orthorhombic RhIrO4 (Cmmm) by MACE-MPA-0 (machine-learned potential) -> bulk modulus B 219 GPa
monoclinic Sn2Ge3Si3 (Cm) by DFT-PBEsol -> bulk modulus B 67 GPa
Al2B4PN5 (C222) by MACE-MPA-0 (machine-learned potential) -> bulk modulus B 216 GPa
cubic Hg3SI (Pm-3m) by DFT-PBE -> bulk modulus B 27 GPa